Formula; Theory; Remark; Segregation energy from the same defect in bulk NiAl (negative if bound) [eV]
diffusion of the Ni self-interstitial along the Σ9 (221)[1-10] symmetric tilt grain boundary in CsCl-type NiAl; RPBE; not checked against measurements; -3.63